First-principles data

Formula & Symmetry & System & Theory & Remark & Result \\
\hline
CdAt2 & R-3m & at 0.5 GPa & HSE06+D3 & - & calculated direct band gap 2.366 eV \\
AlIr2Sn2 & P-3m1 & - & vdW-DF2 & doubtful: it relaxed to a cell whose proportions differ from the given one's by over 8% & average volume per atom 21.2 Å³/atom \\
LaGaIn2O6 & R-3 & - & optPBE-vdW & - & average volume per atom 14.8 Å³/atom \\
potassium sulfhydrate & P1 & - & PET-MAD-S 1.6+D3(BJ) (machine-learned potential) & - & maximum zone-centre phonon frequency ω_max of the modelled cell 4329 cm^-1 \\